At the PET-OMat-S (machine-learned potential) level, LaNiGe in P63/mmc shows a Hill-averaged shear modulus GH of 23.94 GPa, an E_Hill of 65.49 GPa, a C11 of 124.6 GPa, a C12 of 91.12 GPa, a C13 of 55.99 GPa and a C33 of 103.8 GPa.